DFT results

| Formula | Case | Theory | Remark | Standard ΔG at 25 °C [kJ mol⁻¹] |
|---|---|---|---|---|
| aqueous conversion of [Ru(C3H2O4)(H2O)4]⁺ (octahedral, doublet, ligand bound by 2 carboxyl O) to [Ru(C3H3O4)(OH)(H2O)4]⁺ (octahedral, doublet, ligand bound by 1 carboxyl O, protonated at carboxyl O) | balanced by liquid water; ligand, in any protonation state: malonate | LC-ωPBE-D3(BJ)/SMD//B3LYP-D4 with no outer waters | not checked against measurements | 17.7 |
| aqueous conversion of [CoCl4(OH)]²⁻ (trigonal bipyramidal, quintet) to [CoCl4(OH)(H2O)]²⁻ (octahedral, quintet) | mass-balanced with liquid-phase water | PBE0-D3(BJ)/SMD//B3LYP-D4 with no outer waters | not checked against measurements | 26.4 |
| aqueous conversion of [Cd(NO3)(H2O)5]⁺ (distorted pentagonal bipyramidal, singlet, ligand bound by 2 O) to [Cd(NO3)(H2O)4]⁺ (octahedral, singlet, ligand bound by 2 O) | balanced by liquid water; ligand, in any protonation state: nitrate | ωB97M-V/SMD//B3LYP-D4 with no outer waters | not checked against measurements | 8.6 |
| the aqueous conversion of [VO(C6H5O2)(OH)(H2O)2]⁺ (distorted octahedral, singlet, ligand bound by 1 phenolic O and 1 phenolic OH, protonated at coordinated phenolic O) to [VO(C6H5O2)(OH)(H2O)3]⁺ (octahedral, singlet, ligand bound by 1 phenolic O, protonated at phenolic O) | balanced by liquid water; ligand, in any protonation state: catecholate | ωB97M-V/SMD//B3LYP-D4 with no outer waters | not checked against measurements | 13.4 |
| aqueous conversion of [Hf(C2H5O2)(OH)3(H2O)] (distorted octahedral, singlet, ligand bound by 1 alcohol O and 1 alcohol OH, protonated at coordinated alcohol O) to [Hf(C2H5O2)(OH)3(H2O)2] (octahedral, singlet, ligand bound by 1 alcohol O, protonated at alcohol O) | balanced by liquid water; ligand, in any protonation state: ethylene glycol | PBE0-D3(BJ)/SMD//B3LYP-D4 with no outer waters | not checked against measurements | 7.0 |
| aqueous conversion of [CeF5(H2O)2]⁻ (pentagonal bipyramidal, singlet) to [CeF5]⁻ (trigonal bipyramidal, singlet) | mass-balanced with liquid-phase water | r2SCAN-D4/SMD//B3LYP-D4 with no outer waters | not checked against measurements | 2.9 |
| aqueous conversion of [CoF2(H2O)4]⁺ (octahedral, singlet) to [CoF2(H2O)4]⁺ (octahedral, quintet) | - | LC-ωPBE-D3(BJ)/SMD//B3LYP-D4 with no outer waters | not checked against measurements | -13.7 |
| the aqueous conversion of [Cd(C2H4O7P2)(H2O)4]²⁻ (distorted octahedral, singlet, ligand bound by 2 phosphoryl O, protonated at alcohol O) to [Cd(C2H4O7P2)(H2O)3]²⁻ (trigonal bipyramidal, singlet, ligand bound by 2 phosphoryl O, protonated at alcohol O) | balanced by liquid water; ligand, in any protonation state: 1-hydroxyethane-1,1-diphosphonate | PBE0-D3(BJ)/SMD//B3LYP-D4 with no outer waters | not checked against measurements | -0.4 |